Calculated properties

bilayer of SnSSe (S-Sn-Se from the bottom) in AbC CaB stacking, site letters run upward through the stack, cations lowercase and anions uppercase
functional: rev-vdW-DF2
remark: not checked against measurements; sensitive to the choice of valence shells
ΔE relative to AbC AbC stacking: 92.12 meV per unit cell
interlayer distance between facing atomic planes: 3.713 Å

a-InZnO (In:Zn = 1:1), In atom (bonded to 5 O; 2.84 Å from the defect) at interstitial H (charge +1; as a hydroxyl; nearest metals In at 2.6 Å, In at 2.7 Å, In at 2.7 Å, In at 2.8 Å and In at 2.9 Å)
functional: DFT-r2SCAN
remark: not checked against measurements; a learned potential made the glass; without the cell's charged background, about 0.2 eV higher per unit of positive charge; with the core hole its sign may differ
In 1s XPS binding energy shift (initial-state approximation) referenced to the mean of all In sites in the defect-free film: 0.12 eV
defect-induced initial-state shift in the In 1s binding energy of the same atom: 0.12 eV

dissociation of adsorbed CH3CH(CH3)OH into CH3CH(CH2)OH* and H* on Ir(111) bearing 1.9 hexafluoroacetylacetonate per nm², 1.61 nm² cell, hfac: hexafluoroacetylacetonate
functional: harmonic transition-state theory on r²SCAN+rVV10//rev-vdW-DF2
remark: the same calculation in rev-vdW-DF2 missed its lab check on clean surfaces' barriers; any barrier to entering the layer is left out; may be too fast, as any rise to the separated fragments isn't counted
log₁₀ of the reaction probability per gas-surface collision at 300 °C, without blocking by the layer: 0.0

gas-phase conversion of RuCl4 to RuCl3I via protonolysis by HI with release of HCl
functional: ωB97M-V//ωB97X-D3(BJ)
remark: this method missed its lab check on transition metals' reaction enthalpies; a ground state's spin is unsure
enthalpy of reaction at 298 K: -34.2 kJ/mol
Gibbs free energy of reaction at 100 °C and 1 bar: -36.4 kJ/mol
Gibbs free energy of reaction at 200 °C and 1 bar: -36.8 kJ/mol
Gibbs free energy of reaction at 300 °C and 1 bar: -37.1 kJ/mol
Gibbs free energy of reaction at 400 °C and 1 bar: -37.5 kJ/mol

amorphous indium gallium zinc oxide with an atomic ratio of In:Ga:Zn = 1:3:6, O atom (bonded to 1 Ga and 2 Zn; to 1 Ga and 3 Zn without the defect; 2.72 Å from the defect) at an O vacancy holding one H (charge -1; as H on metal; the missing O was bonded to 1 Ga and 3 Zn; nearest metals Zn at 1.7 Å, Ga at 1.8 Å, Zn at 2.1 Å, Zn at 2.1 Å and Ga at 3.4 Å)
functional: DFT-r2SCAN
remark: not checked against measurements; a learned potential made the glass; it may ionize in a larger cell; metals trap two of the electrons, and in HSE06 such forms are almost never as stable as charge +1; without the cell's charged background, about 0.2 eV higher per unit of positive charge; with the core hole its sign may differ
O 1s XPS binding energy shift (initial-state approximation) referenced to the mean of all O sites in the defect-free film: -0.34 eV
defect-induced initial-state shift in the O 1s binding energy of the same atom: -0.41 eV

bond-breaking step that turns adsorbed CH3CHCH into adsorbed CH3CCH plus hydrogen adatom on Al/Ru-terminated RuAl(110)
functional: rev-vdW-DF2
remark: the saddle is mainly another motion than the bond's breaking
TS C···H distance (bond cleavage): 1.17 Å
TS imaginary mode frequency with a frozen slab (absolute value): 95 1/cm
net atomic Bader charges summed over the adsorbate in the transition state: -0.92 e
ZPE(TS) − ZPE(reactant state): -0.05 eV

gas-phase conversion of Rh(NH2)Cl2 to Rh(NH2)2Cl via protonolysis by NH3 with release of HCl
functional: collision-limit rate theory on CCSD(T)//ωB97X-D3(BJ)
remark: the same calculation in ωB97M-V missed its lab check on rates; no saddle was found, and the real rate may be far lower; a large T1 diagnostic; needs a change of spin, so may be far slower; the pair may be trapped as a complex; a second search found a slower path, over a saddle
upper limit of log10 of the reaction rate constant in cm³ per molecule per second (S = 0 pathway, 100 °C, P → ∞): -10.9
upper limit of log10 of the reaction rate constant in cm³ per molecule per second (S = 0 pathway, 200 °C, P → ∞): -10.7
upper limit of log10 of the reaction rate constant in cm³ per molecule per second (S = 0 pathway, 300 °C, P → ∞): -10.6
upper limit of log10 of the reaction rate constant in cm³ per molecule per second (S = 0 pathway, 400 °C, P → ∞): -10.5

Ti2AlN (space group P6_3/mmc, No. 194), K substitutional on Al
functional: DFT-r2SCAN
net Bader charge of potassium: 0.37 e
atomic magnetic moment of potassium: 0 μB
defect relaxation volume: 11.9 Å^3
nearest K–Ti separation: 2.89 Å
nearest K–Al separation: 3.09 Å

initially bare W(110), then modified (added Cl: 7.1 per nm²), recoil ejection of W from the surface, kick along the outward normal to the W atom, which has 10 W-W and 2 W-Cl bonds to the surface and lies 1.93 Å below the highest atom, 0.85 nm² cell at 0 K, one trajectory after a recoil of 13.18 eV, the departing fragment being the kicked atoms with any ligands that hung on them, less any that have broken away
functional: r²SCAN molecular dynamics
retarding force on the leaving fragment at 15.07 fs: 4.80 eV/Å
retarding force on the leaving fragment at 31.36 fs: 6.08 eV/Å
retarding force on the leaving fragment at 47.26 fs: 3.57 eV/Å
retarding force on the leaving fragment at 69.23 fs: 3.11 eV/Å
retarding force on the leaving fragment at 95 fs: 2.69 eV/Å
retarding force on the leaving fragment at 121.79 fs: 1.94 eV/Å

initially clean InP(110) after adsorption of 2.7 Br atoms per nm², lateral cell area of 1.47 nm²
functional: r²SCAN+rVV10
remark: a rebuilt layer, which a real surface needn't reach; from a provisional projection
ICOHP before modification, averaged over the intact back bonds between P and lifted surface In bound to 2 added Br: -5.07 eV
⟨ICOHP⟩ of intact In–P back bonds after modification (lifted surface In carrying 2 added Br): -4.20 eV

rutile SnO2 (space group P42/mnm), Tc on Sn's site, charge +2, spin 1/2, about D2h symmetry, nucleus: Sn with 6 O at 2.04 to 2.14 Å, 3.21 Å from the atom with the most spin, mean of 2 alike
functional: r²SCAN on HSE06 geometries
remark: the isotropic part lacks core polarization
¹¹⁹Sn isotropic hyperfine parameter: -805 MHz
A_dip(¹¹⁹Sn) (A∥ = A_iso + 2A_dip): -20.3 MHz

bixbyite Dy2O3, Co interstitial
functional: DFT-HSE06
nearest-neighbor Co-O distance (charge state +3): 2.00 Å
nearest-neighbor Co-O distance (charge state +2): 1.93 Å
nearest-neighbor Co-O distance (charge state +1): 2.25 Å
nearest-neighbor Co-O distance (charge state -1): 1.83 Å

MgO (space group Fm-3m), Ga on Mg's site next to Li on Mg's site, charge -1, spin 1/2, about C2v symmetry, nucleus: Li with 6 O at 2.10 to 2.21 Å, part of the defect, 2.9 Å from the atom with the most spin
functional: r²SCAN on HSE06 geometries
remark: this charge is never the stable one
⁷Li Fermi contact coupling A_iso: 0.82 MHz
anisotropic ⁷Li hyperfine constant b (A∥ = a + 2b): 0.53 MHz
e²qQ/h for ⁷Li: -0.03 MHz
Voronoi spin population of the atom: 0.001 electrons

a-InGaO (In:Ga = 3:1), In atom (bonded to 6 O and 1 H; to 6 O without the defect; 2.43 Å from the defect) at interstitial H (charge -1; as H on metal; nearest metals In at 1.9 Å, In at 1.9 Å, In at 2.4 Å, In at 3.1 Å and In at 3.2 Å)
functional: LAK on r²SCAN geometries
remark: such values missed their lab check, which had only other elements; a learned potential made the glass; usually not the lowest form at this charge; the sign means little, as η is near 1
¹¹⁵In NMR quadrupolar coupling parameter C_Q: -223 MHz

bare tetragonal SrTiO3(001), SrO-ended, ordered monolayer of the carboxylic acid C19H38O2 (R-COOH → RCOO* + H*, R = octadecyl, H* on a surface anion), Γ = 3.3 molecules nm⁻², 1/cell
functional: rev-vdW-DF2
remark: this kind of calculation missed its lab check; such changes were mostly too negative
change in work function after coating, taken as the vacuum-level step with band bending neglected: 1.49 eV

CH3CH(CH3)NCHCH surface species on NiSi(010) with Ni and Si in the outermost layer (axis lengths b < a < c)
functional: rev-vdW-DF2
remark: this method missed its lab check
formation energy relative to CH4(g), NH3(g) and H2(g): 3.16 eV